Computed values

We ran a mean-field microkinetic model on rev-vdW-DF2 (worse than guessing on published processes) on thermal-mode ALD Ir on Ir(111) (precursor: Ir(2,4-pentanedionate)(CO)2, co-reactant: H2) (doses: 10 Pa for 2 s then 100 Pa for 10 s, with 5 s purges, acac: acetylacetonate) (remark: this model missed its lab check; the model has no sink for the precursor's carbon, so any that stays limits growth; no growth of Ir, with solid C favoured; that may be false, as this functional puts deposition too far uphill) and found that its net number of Ir atoms deposited per unit area per cycle at 100 °C is 0.0059 atoms/nm². When the band of the antisymmetric Hf-Cl stretch of Cl bonded to Hf (the higher in wavenumber of 2 such; one mode per cell) at the reacting site after the step Hf-O-H* + HfCl4 → Hf-O-HfCl3* + HCl (earlier: HfCl4 binds at O-H and loses Cl as HCl, then H2O replaces the grafted group's Cl with OH, releasing HCl (three times)) on (101)-oriented alpha-cristobalite SiO2 with 4.9 Q3 Si-OH surface sites per nm² (1.6 nm² supercell) is calculated with DFT-PBEsol (remark: the product may have lower forms), the average length of the bonds undergoing the stretching vibration is 2.318 Å.